A (100)-oriented film of Ta4Rh5 (thickness ≈ 8 Å, indexed as {110} in the underlying cubic cell) was studied in MS-PBEl, where its density of states within about 0.2 eV of the Fermi energy equals 0.836 states/eV per atom.
Within DFT-PBEsol, hexagonal PuCl3 (#176) (remark: doubtful) is found to have a density of states within about 0.2 eV of the Fermi energy of 2.173 states/eV per atom and an electron spin polarization in an energy window around EF of 100 %.
Within HLE17, cubic TaW2Mo (#216) is found to have a density of states within about 0.2 eV of the Fermi energy of 0.510 states/eV per atom and a mean Fermi speed of 6.908 10⁵ m/s.
Within r2SCAN+rVV10, the trigonal TiNb3C2As2 (11-20) surface (#156) (6.5 Å thick film) is found to have a density of states within about 0.2 eV of the Fermi energy of 0.494 states/eV per atom.
Within DFT-HSE06, the tetragonal ZrRhCuSi2 (100) surface (#119) (5.6 Å thick film) is found to have a density of states within about 0.2 eV of the Fermi energy of 0.647 states/eV per atom.
the tetragonal CaRhSb2 (100) surface (#129) (8.6 Å thick film) was studied in BLYP (remark: doubtful), where its density of states within about 0.2 eV of the Fermi energy equals 0.374 states/eV per atom.
Within DFT-HSE06, Ca3Au2AgIn3 (P-62m) (remark: doubtful) is found to have a density of states within about 0.2 eV of the Fermi energy of 0.429 states/eV per atom.
the orthorhombic TiTaMo3 (100) surface (#42) (9.5 Å thick film) was studied in vdW-DF, where its density of states within about 0.2 eV of the Fermi energy equals 1.160 states/eV per atom.
Within DFT-HSE06, the orthorhombic HfAu5 (010) surface (#65) (12.0 Å thick film) is found to have a density of states within about 0.2 eV of the Fermi energy of 0.403 states/eV per atom.
Within DFT-HSE06, LaRuSn3 (I4mm) is found to have a density of states within about 0.2 eV of the Fermi energy of 0.328 states/eV per atom.
the tetragonal Pd3Ni (100) surface (#139) (5.7 Å thick film) was studied in HSE03 (remark: doubtful: the cells may be in different spin or electronic states, so their differences needn't come from the stated change), where its density of states within about 0.2 eV of the Fermi energy equals 0.397 states/eV per atom, its electron spin polarization in an energy window around EF equals -41.62 % and its maximum local spin moment equals 1.536 μB.
Within DFT-r2SCAN, the tetragonal MgTiCuIn (110) surface (#99) (8.5 Å thick film) is found to have a density of states within about 0.2 eV of the Fermi energy of 0.920 states/eV per atom.
Within DFT-PBEsol, the orthorhombic TiMo3 (010) surface (#65) (11.2 Å thick film) is found to have a density of states within about 0.2 eV of the Fermi energy of 1.038 states/eV per atom.
the cubic MgPtCuIn (110) surface (#216) (6.7 Å thick film) was studied in DFT-HSE06, where its density of states within about 0.2 eV of the Fermi energy equals 0.362 states/eV per atom.
Within DFT-r2SCAN, the tetragonal LaRhPF (101) surface (#129) (10.7 Å thick film) is found to have a density of states within about 0.2 eV of the Fermi energy of 0.296 states/eV per atom.
Within DFT-PBEsol, the monoclinic AgAuTe (001) surface (#12) (11.1 Å thick film) is found to have a density of states within about 0.2 eV of the Fermi energy of 0.249 states/eV per atom.